Simulation summary

hexagonal SnSb [P6/mmm], at 1.5 GPa by PET-OMat-S (machine-learned potential) -> lowest optical phonon at the zone centre (negative if imaginary) 44.22 cm⁻¹
AlNO4 [P3221] by MACE-MPA-0 (machine-learned potential) -> lowest optical phonon at the zone centre (negative if imaginary) 82.90 cm⁻¹
hexagonal LaY [P-6m2], at 2 GPa by PET-MAD-S 1.6 (machine-learned potential) -> lowest optical phonon at the zone centre (negative if imaginary) 63.35 cm⁻¹
tetragonal SrHfO3 by r2SCAN meta-GGA -> lowest optical phonon at the zone centre (negative if imaginary) -74.88 cm⁻¹